Task: estimate the r2SCAN+rVV10 result for a freestanding ZrO$_2$ membrane with (111) faces and 5 cation layers, derived from the polar oIII polymorph (Pca2_1) (polar axis c, with 1 H2O taken up on each face and 1 × (H⁺ taken off on the positive face and H⁺ added on the negative face) per 46 Å² cell) (remark: not checked against measurements).
Answer: mean bond length of OH bound to 2 cations (at the polarization's positive face) 2.27 Å and mean Bader charge of OH bound to 2 cations (at the polarization's positive face) -0.70 e

Q: What does r2SCAN+rVV10 give for a free-standing (111) slab of monoclinic (P21/c) Hf$_{0.5}$Zr$_{0.5}$O$_2$ with 5 cation layers (Hf and Zr in alternate planes, with 5 H2O taken up on each face per 49 Å² cell) (remark: not checked against measurements; some molecules are loosely bound and turn easily; sensitive to the arrangement of H)?
A: The mean bond length of OH bound to 2 cations (at the face with the higher vacuum level) is 2.14 Å, the mean Bader charge of OH bound to 2 cations (at the face with the higher vacuum level) is -0.69 e, the mean Bader charge of H2O bound to no cations (at the face with the higher vacuum level) is -0.02 e, the mean bond length of H2O bound to 1 cation (at the face with the higher vacuum level) is 2.36 Å and the mean Bader charge of H2O bound to 1 cation (at the face with the higher vacuum level) is 0.00 e.

Task: estimate the r2SCAN+rVV10 result for a freestanding HfO$_2$ membrane with (101) faces and 8 cation layers, derived from the polar oIII polymorph (Pca2_1) (polar axis c, 1×2 cell, with 3 × (OH⁻ added on the positive face and H⁺ added on the negative face) per 73 Å² cell) (remark: not checked against measurements).
Answer: mean bond length of OH bound to 2 cations (at the polarization's negative face) 2.19 Å and mean Bader charge of OH bound to 2 cations (at the polarization's negative face) -0.70 e

Q: What does r2SCAN+rVV10 give for a free-standing (112) film of 6 cation layers cut from anatase (I41/amd) TiO2 (with 1 HCl taken up on each face per 29 Å² cell) (remark: not checked against measurements)?
A: The mean bond length of OH bound to 2 cations (at the surface) is 1.96 Å and the mean Bader charge of OH bound to 2 cations (at the surface) is -0.60 e.